DFT results

4H-SiC–amorphous Si0.7Mg0.3O1.7 interface / r2SCAN meta-GGA (remark: a learned potential made the glass) / ρ (insulator): 2.365 g cm⁻³ / relative permittivity of the insulating film at optical frequencies: 2.247
I-42m Zr3GeO8(101) on Pnna BiTaO4(010) / r2SCAN+rVV10 with HSE06 band edges / valence band discontinuity ΔE_v (positive if higher in Zr3GeO8): -0.56 eV / conduction band discontinuity ΔE_c (positive if higher in Zr3GeO8): 0.95 eV
P63/mmc Tb(10-10) on I41/a SrWO4(001) / r2SCAN+rVV10 (remark: this method failed a lab check: work of separation) / interfacial work of separation: 1.08 J/m2
cubic CsPbCl3(100) deposited on tetragonal CaHI(001) / r2SCAN+rVV10 / interfacial work of separation: 0.22 J/m2 / shortest interfacial contact distance: 3.86 angstrom / interface dipole: -0.39 eV